{"formula": "MgZnSe2", "sg": "P-4m2", "case": "Cl on Se's site, an ordered alloy", "xc": "HSE06", "remark": "this method missed its lab check", "highest stable charge q [e]": 1, "q_min (lowest stable charge state) [e]": 0.00}
{"formula": "Al₃InAs₄", "sg": "P4̄3m", "case": "chlorine at the arsenic position, ordered alloy", "xc": "HSE06", "highest stable charge q [e]": 2, "q_min (lowest stable charge state) [e]": 0.00}
{"formula": "Al₃GaP₄", "sg": "P4̄3m", "case": "ruthenium at the gallium position, ordered alloy", "xc": "HSE06", "highest stable charge q [e]": 1}
{"formula": "paraguanajuatite (Bi₂Se₃)", "case": "potassium at the bismuth position", "xc": "r2SCAN+rVV10 with HSE06 band edges", "remark": "a further charge may be stable; this method missed its lab check", "highest stable charge q [e]": 0.00, "q_min (lowest stable charge state) [e]": -2}
{"formula": "cubic Y₂O₃", "case": "strontium at the yttrium position, at the 8a Wyckoff position with 6 O nearest neighbours, average distance 2.28 Å", "xc": "r2SCAN with HSE06 band edges", "remark": "this method missed its lab check", "highest stable charge q [e]": 1}
{"formula": "alpha-quartz GeO2", "sg": "P3121", "case": "interstitial Pd", "xc": "DD-RSH-CAM", "remark": "a lower state may be missing; the carriers may be the host's own; a charge may not be stable; a further charge may be stable; this method missed its lab check", "highest stable charge q [e]": 4}
{"formula": "Ge4SeS3", "sg": "P-1", "case": "Ru on Ge's site, an ordered alloy, on the 2i site with 3 S neighbours at a mean 2.44 Å", "xc": "r2SCAN+rVV10 with HSE06 band edges", "highest stable charge q [e]": 0.00, "q_min (lowest stable charge state) [e]": -2}
{"formula": "cubic BAs", "case": "strontium at the boron position", "xc": "DD-RSH-CAM", "remark": "this method missed its lab check", "highest stable charge q [e]": 1, "q_min (lowest stable charge state) [e]": -1}
{"formula": "CdMg₃Te₄", "sg": "P4̄3m", "case": "phosphorus interstitial, ordered alloy", "xc": "r2SCAN+rVV10 with HSE06 band edges", "remark": "a lower state may be missing; the guest may have taken a host atom's site; a charge may not be stable", "highest stable charge q [e]": 3}
{"formula": "CuAu-ordered GaAlAs2", "sg": "P-4m2", "case": "Mn on Al's site, an ordered alloy", "xc": "r2SCAN with HSE06 band edges", "remark": "this method missed its lab check", "highest stable charge q [e]": 1, "q_min (lowest stable charge state) [e]": -1}
{"formula": "zircon-type ZrSiO₄", "case": "germanium at the zirconium position", "xc": "r2SCAN with HSE06 band edges", "remark": "a further charge may be stable", "highest stable charge q [e]": 2, "q_min (lowest stable charge state) [e]": -2}
{"formula": "alpha-MoTe₂", "case": "nitrogen interstitial", "xc": "HSE06", "remark": "a lower state may be missing; this method missed its lab check", "highest stable charge q [e]": 1, "q_min (lowest stable charge state) [e]": -1}
{"formula": "GaInZnO₄", "sg": "R3m", "case": "barium at the indium position", "xc": "r2SCAN with HSE06 band edges", "remark": "this method missed its lab check", "highest stable charge q [e]": 1}
{"formula": "AlGa₃P₄", "sg": "P4̄3m", "case": "germanium at the aluminum position, ordered alloy", "xc": "HSE06", "remark": "this method missed its lab check", "highest stable charge q [e]": 1, "q_min (lowest stable charge state) [e]": 0.00}
{"formula": "ZnTe", "sg": "F-43m", "case": "interstitial Pt", "xc": "HSE06", "remark": "a lower state may be missing; this method missed its lab check", "highest stable charge q [e]": 1, "q_min (lowest stable charge state) [e]": 0.00}
{"formula": "AlIn₃As₄", "sg": "P4̄3m", "case": "manganese at the indium position, ordered alloy", "xc": "r2SCAN+rVV10 with HSE06 band edges", "remark": "this method missed its lab check", "highest stable charge q [e]": 0.00, "q_min (lowest stable charge state) [e]": -1}
{"formula": "tetragonal rutile SnO₂", "case": "phosphorus at the oxygen position", "xc": "r2SCAN with HSE06 band edges", "remark": "a further charge may be stable; this method missed its lab check", "highest stable charge q [e]": 7}
{"formula": "YAG (Y3Al5O12)", "sg": "Ia-3d", "case": "Bi on Y's site", "xc": "DD-RSH-CAM", "remark": "a further charge may be stable", "highest stable charge q [e]": 2, "q_min (lowest stable charge state) [e]": 0.00}
{"formula": "ZnMgO₂", "sg": "Pmc2₁", "case": "fluorine at the oxygen position, chemically ordered alloy, host site 2a with 2 Mg/2 Zn coordination, d_avg = 1.98 Å", "xc": "DD-RSH-CAM", "remark": "this method missed its lab check", "highest stable charge q [e]": 1, "q_min (lowest stable charge state) [e]": 0.00}
{"formula": "Al₃InP₄", "sg": "P4̄3m", "case": "gold at the indium position, ordered alloy", "xc": "DD-RSH-CAM", "highest stable charge q [e]": 1, "q_min (lowest stable charge state) [e]": -2}
{"formula": "wurtzite BeO", "sg": "P6₃mc", "case": "sodium at the beryllium position", "xc": "DD-RSH-CAM", "remark": "a lower state may be missing; a further charge may be stable; this method missed its lab check", "highest stable charge q [e]": 2, "q_min (lowest stable charge state) [e]": -1}
{"formula": "GeAsSe", "sg": "Pnna", "case": "interstitial O", "xc": "HSE06", "remark": "a lower state may be missing; the guest may have taken a host atom's site; this method missed its lab check", "highest stable charge q [e]": 2}
{"formula": "InAl7N8", "sg": "Cm", "case": "Ba on In's site, an ordered alloy", "xc": "HSE06", "remark": "a charge may not be stable; not checked against measurements", "highest stable charge q [e]": 3}
{"formula": "freestanding 1T-HfS₂ monolayer with one Hf adatom", "xc": "HSE06", "remark": "a further charge may be stable", "highest accessible stable charge state q [e]": 2, "q_min (stable charge states) [e]": -1}